First-principles data

Nb3Te2 (space group I4/mmm), sheet, 2 layers | r2SCAN+D3(BJ) (remark: doubtful) | E_vac − EF: 3.83 eV
Pb5S2Te3 (space group R-3m), Sb substituting for Pb (site 1 of 3), 1 in 20 | HSE06 hybrid DFT | calculated widest band gap in the vicinity of the Fermi level: 0.913 eV | calculated HOMO-LUMO energy gap ΔEHL: 0.000 eV
Ga3AlN4 (space group Cm), (010) surface, 7.9 Å film | r2SCAN meta-GGA | specific surface energy: 2.11 J/m²
V2Mg2SrO8 (space group R3m) | DFT (PBEsol) (remark: doubtful) | mh* (harmonic average over directions): 1.928 m_0
Ga4P3Bi (space group P-43m) | PET-OMat-S+D3(BJ) (machine-learned potential) | ΔHf: -0.18 eV per atom
LiRbBr2 (space group Immm) | PBEsol+D3 (remark: doubtful) | mh* (harmonic average over directions): 1.039 m_0
PbGeI4 (space group C2/m) | r2SCAN meta-GGA (remark: doubtful: it includes the strain energy of another functional's geometry) | ΔHf: -0.68 eV per atom
AgSbF4 (space group P4/mmm) | WC | C44: 17.38 GPa | Poisson's ratio νH in the Hill approximation: 0.367 | polycrystalline longitudinal sound velocity: 4.497 km/s | polycrystalline transverse sound velocity: 2.062 km/s | elastic Debye temperature θD: 283.0 K